Crystal; Symmetry; System; Method; Remark; Highest optical phonon frequency at Γ [cm-1]
Ga4In2PSb5; P3m1, No. 156; (11-20) biaxial strain, ε_∥ = +2.4%, ε_⊥ = 0; DFT (PBEsol); without LO-TO splitting; 316